Simulation summary

Compound  Symmetry  System  Functional  Remark  Result
PdTeSe  #156  SL with (m, n) = (1, 1)  r²SCAN+D3(BJ)  -  ρ_calc 7.924 g/cm3; mean nearest-neighbor separation 2.609 Å; lattice parameter along the a axis 3.903 Å; length of lattice vector c 4.972 Å; average bond length from Te to its 3 closest atoms 2.657 Å; average bond length from Se to its 3 closest atoms 2.585 Å
CaRhSi  #129  -  LAK  -  DOS near EF (about ±0.4 eV) 0.483 states/eV per atom
LiBSe2  #122  -  PBEsol  -  onset of the high-absorption region (α ≥ 10/μm) 3.699 eV; spectral reflectance at 589 nm 23.06 %; n(589 nm) 2.848; extinction coefficient k at 589 nm 0.000; n(193 nm) 2.305; extinction coefficient k at 193 nm 2.340
ZrV2C  #63  -  optB88-vdW  doubtful: it includes the strain energy of another functional's geometry  ΔHf -0.36 eV per atom